Calculated properties

With DFT-PBEsol, we obtain for In5AlP5Sb (Pmm2) (+1% uniaxial strain along [100]) (remark: doubtful: the gap is so narrow that the bands may be inverted) an average electron effective mass of 0.04 mₑ.

With WC, we obtain for lithium orthoniobate (Li3NbO4) (No. 121) (keeping the Li3VO4 lattice) an average electron effective mass of 2.56 mₑ.

With DFT-r2SCAN, we obtain for Ba3SrNi4O8 (Imm2) (+0.5% uniaxial strain along [001]) (remark: doubtful) an average electron effective mass of 5.11 mₑ.

Calculations on xenon (Xe) (No. 229) (shear strain of +1.2% between the [001] and [110] directions) with DFT (LDA) yield an average electron effective mass of 0.33 mₑ.

With DFT (LDA), we obtain for Cs2SnCl3Br (No. 107) an average electron effective mass of 0.20 mₑ.

Calculations on chromium sulfide chloride (CrSCl) (No. 59) with rev-vdW-DF2 yield an average electron effective mass of 0.39 mₑ.

Calculations on CH4N2O (P21212) (at 1 GPa) with rVV10 (remark: doubtful) yield an average electron effective mass of 2.01 mₑ.

Calculations on C21H12OSe2 (No. 13) with r²SCAN+D3(BJ) yield an average electron effective mass of 2.71 mₑ.

With DFT (LDA), we obtain for LiScRhSb (No. 216) an average electron effective mass of 0.48 mₑ.

Calculations on Ga7PAs6 (No. 160) (keeping the Al7PAs6 lattice) with DFT-PBEsol yield an average electron effective mass of 0.03 mₑ.

Calculations on Cd2GeSiP4 (No. 82) with DFT-PBEsol yield an average electron effective mass of 0.24 mₑ.

With r²SCAN+D3(BJ)-ATM, we obtain for Al5GaN5As (No. 1) (ε_biax = -2.4% in the (001) plane) an average electron effective mass of 0.28 mₑ.

With DFT-r2SCAN, we obtain for LiSnNO (No. 59) an average electron effective mass of 0.27 mₑ.

Calculations on AgAl3As2Se2 (No. 115) with HLE17 yield an average electron effective mass of 0.17 mₑ.

With HSE06+D3, we obtain for C2Cl4N3P (No. 63) (remark: doubtful) an average electron effective mass of 4.65 mₑ.

With mBJ, we obtain for Sc6MoO12 (No. 148) (remark: doubtful) an average electron effective mass of 5.94 mₑ.